LiSr2AuO4 [P4/mmm] by M11-L -> theoretical band-gap energy 2.3 eV
Ba4Se3SI4 [C2] by PET-OMat-S (machine-learned potential) -> B0 19 GPa
MgCd2Zn3Se6 [Cm] by r2SCAN meta-GGA -> effective mass of electrons 0.13 m₀
SrPtAl3 [I4mm] by r2SCAN meta-GGA -> lattice parameter a 4.353 Å, unit-cell edge length c 10.95 Å, ρ 5.821 g/cm^3, average nearest-neighbour interatomic distance 2.670 Å
stannite Cu2ZnGeSe4, -3.6% axial strain along [100] at fixed cross-section by DFT (PBEsol) (remark: without LO-TO splitting) -> maximum zone-center phonon frequency (no LO-TO splitting) 274 cm^-1
CdHe2TiF6 [Fm-3m] by DFT-LDA -> average volume per atom 13 Å3/atom
Ag2ZnSiSSe3 [Cm] by HSE06 hybrid DFT -> theoretical smallest valence-to-conduction band gap at the same k-point 1.671 eV
TaAl [I41/amd] by mBEEF -> average volume per atom 16 Å3/atom